At the HSE level, AgS2O7 [C2/c, No. 15] shows a calculated direct gap E_g^dir of 2.53 eV.
According to r²SCAN, Sc2TiCO2 [P6_3/mmc, No. 194] has an average volume per atom of 11.1 Å3/atom.
At the HSE06+D3 level, Li2Ca5(CO3)6·2H2O [Pc, No. 7] shows a ΔH_f of -2.10 eV per atom.
At the r²SCAN level, TiTa15Pt16Ga16 [I-43m, No. 217] shows a magnetic moment of 0.00 μB per atom.
At the r²SCAN level, the (201) facet of CaCoAlO4 [Pnma, No. 62] (spin-restricted) shows a surface energy σ of 1.93 J m⁻².
At the r²SCAN level, the (010) facet of ScZr3N5 [Cm, No. 8] shows a surface energy σ of 2.38 J m⁻².
At the r²SCAN level, Be12GeSi8B3C9N3 [P6_3cm, No. 185] shows a ΔH_f of -0.34 eV per atom.
According to the study of adsorption in HSE06 (starting from r²SCAN's structures), the (001) facet of K8Sc9Zr18O18N18 [Cm, No. 8] has an E_ads of CO (HSE06) of -0.17 eV.
According to r²SCAN, KB5C [P31] has a density ρ of 2.50 g/cm³ and a cohesive energy (E_coh) of 5.81 eV per atom.
According to optB88-vdW, Al2Te2Se [Cmc2_1, No. 36] has a density ρ of 4.24 g/cm³ and a signed distance to the hull of all other phases (positive above) of 28 meV atom⁻¹.
At the PET-MAD, on structures that it relaxed and DFT didn't level, the (100) facet of TiWO4 [I4_1md, No. 109] (remark: on (100), N next to W, H to Ti) shows an activation energy for dissociative chemisorption of NH3(g) (ML potential energies and geometries) of 0.37 eV, an activation energy for NH3* dissociation (ML potential energies and geometries) of 2.40 eV, a transition-state energy for NH3 dissociation (MLIP energies and geometries) of 0.37 eV and a NH3 dissociation final-state energy E_FS (adjacent fragments, ML potential energies and geometries) of -0.17 eV.
At the r²SCAN+rVV10 level, TiNb12Se25 [Pm, No. 6] (remark: the magnetic order is undecided) shows a magnetic moment of 0.21 μB per atom.